Calculated properties

Formula & System & Method & Remark & Result \\
\hline
symmetric Σ17 (530) [001] tilt grain boundary in face-centered cubic rhodium & - & RPBE & not checked against measurements & work of separation 3.10 J/m² \\
the (103) twin boundary in C54 TiSi2 & with a the shortest axis and c the longest & r2SCAN meta-GGA & not checked against measurements & work of separation 3.26 J/m² \\
the Σ51 (551)[1-10] symmetric tilt grain boundary in bcc Mo & - & RPBE & not checked against measurements & work of separation 3.95 J/m² \\
CsCl-type RuAl(110) with 7.9 C/nm² at its interface with another CsCl-type RuAl(110) & stacking from bottom to top, close-packed rows parallel & RPBE & the same calculation in r2SCAN missed its lab check; an idealized interface; a lower structure may exist & work of separation (at the weakest cut) 3.43 J/m² \\
Σ19 (116)[1-10] symmetric tilt grain boundary in rock-salt MgO & - & DFT (PBEsol) & not checked against measurements & work of separation 1.08 J/m² \\
Σ3 (11-1)/(-1-15)[1-10] asymmetric tilt grain boundary in CsCl-type NiAl & - & r2SCAN meta-GGA & not checked against measurements & work of separation 4.01 J/m² \\
Σ3 (55-4)/(-1-18) [1-10] asymmetric tilt GB in bcc Nb & - & r2SCAN meta-GGA & not checked against measurements & work of separation 4.46 J/m² \\
the (21-32) twin boundary in AlB2-type TiB2 & - & r2SCAN meta-GGA & not checked against measurements & work of separation 3.96 J/m² \\
Σ67 (776)[1-10] symmetric tilt grain boundary in bcc Ta & - & r2SCAN meta-GGA & not checked against measurements; may depend on the cell's size & work of separation 4.43 J/m² \\
Σ29 (730)[001] symmetric tilt grain boundary in rock-salt TiN & - & RPBE & not checked against measurements & work of separation 1.42 J/m² \\
Ir (fcc) Σ=3 asymmetric tilt boundary, GB planes (77-5)/(-1 -1 11), rotation axis [1-10] & - & DFT (PBEsol) & not checked against measurements & work of separation 4.81 J/m² \\
the hcp Ru(0001) / 7 Si atoms per nm² / hcp Ru(0001) junction & listed from the bottom up, close-packed rows parallel & RPBE & the same calculation in r2SCAN missed its lab check; an idealized interface; a lower structure may exist & work of separation (at the weakest cut) 3.90 J/m² \\
Σ9 (221)[1-10] symmetric tilt boundary in fcc Au & - & DFT (PBEsol) & not checked against measurements & work of separation 1.81 J/m² \\
the (11-27)[1-100] symmetric tilt grain boundary in hcp Ti & - & DFT (PBEsol) & not checked against measurements; a lower structure may exist; the work of separation may be too high; may not be converged; the cut leaves faces that lie above the crystal's plain ones; may depend on the cell's size; the boundary is a wide layer & work of separation 3.97 J/m² \\
bcc Mo(110) / 44.3 O atoms per nm² / bcc W(110) junction & layers bottom-up, max. strain 0.3%, close-packed directions parallel & r2SCAN meta-GGA & this method missed its lab check; an idealized interface; the parted faces rebuild; a lower structure may exist & work of separation (at the weakest cut) 0.74 J/m² \\
Cu-Cu contact between fcc (111) faces with interfacial O at 45.2 at/nm² & bottom-to-top order, close-packed directions parallel, both leads aligned & r2SCAN meta-GGA & this method missed its lab check; an idealized interface; the parted faces rebuild; a lower structure may exist & work of separation (at the weakest cut) 0.93 J/m² \\